Calculations on CePt3Si (P4mm, No. 99) with DFT-r2SCAN yield a Bader volume averaged over Ce sites of 18.7 Å³, a Bader volume averaged over Pt sites of 21.4 Å³ and a Bader volume averaged over Si sites of 8.7 Å³.